| formula | space group | case | theory | remark | net spin moment of the cell [μB] | largest spin moment on one atom [μB] |
|---|---|---|---|---|---|---|
| c-BN | - | Pt_B defect, site fraction 1/27 | PBEsol | doubtful: the moment doesn't fit the electron count, so bands are partly filled on this k-mesh | 1.254 | 0.346 |
| KTaO3 | C2/c | neutral V_Ta defect (4-fold site), 40-atom supercell | LDA | doubtful: the moment doesn't fit the electron count, so bands are partly filled on this k-mesh | 2.015 | 0.783 |